fluorite calcium fluoride, (O_F + O_F) complex, charge 0, D2h symmetry, local vibrational mode: the highest of 3, mainly a stretch of O-O by r²SCAN → isotope shift of the harmonic wavenumber (¹⁸O in place of ¹⁶O at both of the defect's O) -46.0 cm-1